Calculated properties

- reaction AlH(hfac)* → AlH* + hfac* on Al/Cu-terminated θ-CuAl2(101), hfac: hexafluoroacetylacetonate: rev-vdW-DF2 (remark: the saddle has no imaginary mode on a rigid slab) breaking Al-O bond distance at the TS 2.72 Å, net adsorbate charge at the transition state from Bader analysis -1.74 e, zero-point energy correction to the forward activation energy -0.07 eV
- Al–acac cleavage in Al(N(CH₃)₂)2(acac)* yielding Al(N(CH₃)₂)2* + acac* on the Al/Ru-terminated RuAl(110) slab, acac: acetylacetonate: rev-vdW-DF2 breaking Al-O bond distance at the TS 2.53 Å, rigid-slab imaginary frequency at the first-order saddle point, given as a positive number 105 cm-1, net adsorbate charge at the transition state from Bader analysis -0.92 e, zero-point energy correction to the forward activation energy -0.08 eV
- reaction Al(acac)* → Al* + acac* on Al-terminated NiAl(100), acac: acetylacetonate: rev-vdW-DF2 (remark: DFT didn't follow the whole path) breaking Al-O bond distance at the TS 1.88 Å, rigid-slab imaginary frequency at the first-order saddle point, given as a positive number 56 cm-1, net adsorbate charge at the transition state from Bader analysis -1.90 e, zero-point energy correction to the forward activation energy -0.02 eV